Calculated properties

r2SCAN+rVV10 gives alpha-CsCl a CBM effective mass of 0.60 m_0.

r2SCAN+rVV10 predicts that Hg2In2ThI6 (space group C2/m) has a formation energy relative to the convex hull of 98 meV atom⁻¹, a cohesive energy Ec of 2.71 eV/atom, a density of 5.68 g/cm³ and a SOC-corrected formation energy of -0.701 eV/atom.